DFT results

We ran hybrid DFT (HSE06) on a substitutional lead impurity at the yttrium site in YAG (yttrium aluminium garnet) [Ia-3d, no. 230] (remark: this method missed its lab check) and found that its highest stable charge is 1 e and its lowest stable charge is -1 e.
When palladium at an interstitial site in ordered AlSb0.5As0.5 [P-4m2, no. 115] (alloy with an ordered atomic arrangement) is calculated with r²SCAN+rVV10 with HSE06 band edges (remark: a lower state may be missing; a further charge may be stable), the highest stable charge is 1 e and the lowest stable charge is 0.00 e.
When Se on P's site in InAlP2 [P-4m2] is calculated with hybrid DFT (HSE06) (remark: a further charge may be stable; this method missed its lab check), the highest stable charge is 1 e and the lowest stable charge is 0.00 e.
We ran r²SCAN+rVV10 with HSE06 band edges on a substitutional bismuth impurity at the gallium site in ordered Ga0.5Al0.5Sb [P-4m2, no. 115] (alloy with an ordered atomic arrangement) (remark: a charge may not be stable) and found that its highest stable charge is 2 e.
When a substitutional niobium impurity at the beryllium site in bromellite (beryllium monoxide) is calculated with r²SCAN with HSE06 band edges, the highest stable charge is 3 e and the lowest stable charge is -4 e.
When sodium at an interstitial site in ordered Mg0.125Zn0.875Se [F-43m, no. 216] (alloy with an ordered atomic arrangement) is calculated with r²SCAN with HSE06 band edges (remark: a lower state may be missing), the highest stable charge is 1 e and the lowest stable charge is 0.00 e.
We ran DD-RSH-CAM on lithium at an interstitial site in ordered Ga0.75Al0.25P [P-43m, no. 215] (alloy with an ordered atomic arrangement) (remark: a lower state may be missing; this method missed its lab check) and found that its highest stable charge is 1 e and its lowest stable charge is 0.00 e.
When Ce on Hf's site in HfO2 [Pca21] is calculated with hybrid DFT (HSE06) (remark: a further charge may be stable; not checked against measurements), the highest stable charge is 0.00 e.
We ran DD-RSH-CAM on Au on Al's site in InAl3As4 [P-43m] (an ordered alloy) (remark: a lower state may be missing) and found that its highest stable charge is 1 e.
We ran r²SCAN+rVV10 with HSE06 band edges on interstitial P in orthorhombic Sb2Se3 [Pnma] (remark: a lower state may be missing; a further charge may be stable) and found that its highest stable charge is 3 e and its lowest stable charge is -1 e.
When Zn on Hf's site in HfZrO4 [P21] (an ordered alloy) is calculated with r²SCAN with HSE06 band edges (remark: a further charge may be stable), the highest stable charge is 2 e.
When a substitutional magnesium impurity at the aluminum site in ordered Ga0.25Al0.75P [P-43m, no. 215] (alloy with an ordered atomic arrangement) is calculated with DD-RSH-CAM (remark: a further charge may be stable; this method missed its lab check), the highest stable charge is 0.00 e and the lowest stable charge is -1 e.
We ran hybrid DFT (HSE06) on a substitutional iodine impurity at the tellurium site in Bi3SbTe6 [R-3m, no. 166] (ordered-alloy cell, site 3a, Bi coordination number 6, mean interatomic distance to these Bi atoms 3.26 Å) (remark: a further charge may be stable; this method missed its lab check) and found that its highest stable charge is 1 e and its lowest stable charge is 0.00 e.
When a substitutional iridium impurity at the copper site in cuprite (red copper oxide) is calculated with hybrid DFT (HSE06) (remark: a further charge may be stable), the highest stable charge is 1 e and the lowest stable charge is -1 e.
When a substitutional strontium impurity at the tin site in rutile tin(IV) oxide [P4_2/mnm, no. 136] is calculated with hybrid DFT (HSE06) (remark: a charge may not be stable), the highest stable charge is 2 e.
When arsenic at an interstitial site in ordered Mg0.25Zn0.75Se [P-43m, no. 215] (alloy with an ordered atomic arrangement) is calculated with r²SCAN with HSE06 band edges (remark: a lower state may be missing; the guest may have taken a host atom's site; a further charge may be stable), the highest stable charge is 3 e.
When silver at an interstitial site in α-aluminium trifluoride [R-3c, no. 167] is calculated with hybrid DFT (HSE06) (remark: a lower state may be missing; the carriers may be the host's own; a charge may not be stable; a further charge may be stable; this method missed its lab check), the highest stable charge is 2 e.
We ran hybrid DFT (HSE06) on a substitutional platinum impurity at the aluminum site in Al7BN8 [Cm, no. 8] (ordered alloy, Wyckoff position 4b, coordinated by 4 N at an average distance of 1.90 Å) (remark: a further charge may be stable) and found that its highest stable charge is 3 e and its lowest stable charge is -3 e.
When Gd on Ge's site in α-quartz GeO2 [P3121] is calculated with hybrid DFT (HSE06) (remark: the carriers may be the host's own; a charge may not be stable; not checked against measurements), the highest stable charge is 3 e.
When Er on Zn's site in MgZnO2 [Pmc21] (an ordered alloy) is calculated with hybrid DFT (HSE06) (remark: a further charge may be stable; this method missed its lab check), the highest stable charge is 1 e and the lowest stable charge is 0.00 e.
We ran r²SCAN+rVV10 with HSE06 band edges on interstitial Co in gamma-InSe [R3m] (remark: a lower state may be missing; a charge may not be stable) and found that its highest stable charge is 2 e.
When a substitutional silver impurity at the indium site in wurtzite indium mononitride [P6_3mc, no. 186] is calculated with DD-RSH-CAM (remark: this method missed its lab check), the highest stable charge is 2 e and the lowest stable charge is 0.00 e.
When a substitutional scandium impurity at the hafnium site in hafnium(IV) silicate [I4_1/amd, no. 141] is calculated with DD-RSH-CAM (remark: a lower state may be missing; a further charge may be stable; this method missed its lab check), the highest stable charge is 1 e and the lowest stable charge is -1 e.
When a substitutional gold impurity at the indium site in ordered In0.75Al0.25As [P-43m, no. 215] (alloy with an ordered atomic arrangement) is calculated with hybrid DFT (HSE06), the highest stable charge is 0.00 e.